Cs2Ga2BrCl5 (P1, #1) | HSE12s | calculated band gap: 4.87 eV
Ba3Sr4O7 (Immm, #71), uniaxial strain ε = -1.2% along [001] | HSE06 hybrid DFT | calculated band gap: 3.88 eV